With transition-state theory on ωB97M-V//r²SCAN+rVV10, we obtain for tricarbonyl(trimethylenemethane)ruthenium adsorbed on amorphous SiO2 with 4.1 OH per nm² (1.45 nm² cell, gas at 10 Pa) (remark: not checked against measurements; one patch of a glass that a learned potential made; the reference surface relaxed to a lower form; the slab has a lower form) a log10 of the equilibrium fractional coverage by the intact molecule at 250 °C, ignoring reactions of -6.0.
With ωB97M-V/SMD//B3LYP-D4, we obtain for the aqueous SiF$_3$-H + HF$_2$⁻ reaction (Si-H bond broken) (3 added explicit waters, c(etchant) = 1 mol/L, along the associative path) (remark: this method missed its lab check; rough, as its top isn't a saddle) an activation free energy at 25 °C (largest rise from the reactants or any earlier minimum) of 29.6 kJ/mol and a log₁₀(k$_{TST}$/s⁻¹) per bond (25 °C, [etchant] = 1 M) of 7.6.
Calculations on the reaction YCl* + 2 F* → Y vacancy + YF2Cl(g) at a top Y atom (originally bonded to 3 O and 3 F) on F-covered bixbyite Y$_2$O$_3$(111) with 3.1 F atoms per nm² (periodic surface cell, 1.94 nm² in area) with RPBE//r²SCAN+rVV10 (remark: not checked against measurements) yield an etch product desorption energy of 5.97 eV.
Calculations on $\mathrm{Pt_{Hf}}$ in monoclinic HfZrO$_4$ [Pc] (net magnetization 0 μB (q = 0), 1 μB (q = -1)) with DD-r²SCAN (remark: such values missed their lab check) yield a vertical transition energy for radiative electron capture, initial charge state 0 of 1.30 eV and an E$_{abs}$ for electron photoemission to the conduction band from q = -1 (vertical) of 4.80 eV.
With r²SCAN on HSE06 geometries, we obtain for the ($\mathrm{Ga_{Si}}$–$\mathrm{Zn_{Si}}$) defect complex in diamond cubic Si [Fd$\bar{3}$m] (charge state 0, total spin 1/2, point group approx. Cs) (remark: probably depends on the cell's size) a total spin-up minus spin-down population of the Ga atoms of 0.01 electrons, a total spin-up minus spin-down population of the Si atoms of 0.91 electrons and a total spin-up minus spin-down population of the Zn atoms of 0.08 electrons.
Calculations on the gas-phase reaction GeFI$_2$⁻ → GeI$_2$ + F⁻ with ωB97M-V//ωB97X-D3(BJ) (remark: not checked against measurements) yield an E$_{diss}$ at 0 K of 3.92 eV.
Calculations on orthorhombic LiLaGe$_2$ [Pnma] (r2SCAN-relaxed structure, b < a < c) with LAK yield a ballistic conductance per unit area across the (111) plane of 0.187 ×10¹⁵ S/m².
With r²SCAN ΔSCF on r²SCAN+rVV10 geometries, we obtain for a C atom (in C2H6Al; bonded to 3 H and Al, and to Zn of the surface) of reacted AlMe3 (split into C2H6Al (on O and Zn) and CH3 (on In)) on clean amorphous InGaZnO$_4$ surface (0.86 nm⁻² coverage) (remark: its lab check passed, but had no case like this; one small patch, and a learned potential made the glass; other products may be lower) a C 1s BE (vs. E$_{vac}$ of the adsorbate-free surface, one-point calibration to experiment) of 290.05 eV.